MACE-MPA-0 (machine-learned potential) predicts that La4YLuO9 [Cm] has a lowest Γ-point phonon frequency excluding acoustic modes (imaginary reported as negative) of 38.33 cm-1. GFN1-xTB (tight binding) predicts that Ni₃IrSi₈ [Cmmm] has a lowest Γ-point phonon frequency excluding acoustic modes (imaginary reported as negative) of -101.1 cm-1. EAM (force field) predicts that TiW [Pm-3m] (+2.4% uniaxial strain along [111], other dimensions held) has a lowest Γ-point phonon frequency excluding acoustic modes (imaginary reported as negative) of 226.2 cm-1. MACE-MPA-0 (machine-learned potential) predicts that NbHfO₄ [P4̄m2] has a lowest Γ-point phonon frequency excluding acoustic modes (imaginary reported as negative) of 60.43 cm-1. CHGNet 0.3.0 (machine-learned potential) gives PbTe [P63/mmc] a lowest Γ-point phonon frequency excluding acoustic modes (imaginary reported as negative) of 17.42 cm-1. SevenNet-l3i5 (machine-learned potential) gives Pb₂Ni₃PtSi₂ [Pm] a lowest Γ-point phonon frequency excluding acoustic modes (imaginary reported as negative) of 51.81 cm-1. DFT (PBEsol) gives CdZn₂Mg₃Te₆ [P31m] a lowest Γ-point phonon frequency excluding acoustic modes (imaginary reported as negative) of 34.02 cm-1. DFT (PBE) gives δ-tungsten mononitride [P6̄m2] ((112̄0) biaxial strain, ε = -1%) a lowest Γ-point phonon frequency excluding acoustic modes (imaginary reported as negative) of 471.4 cm-1.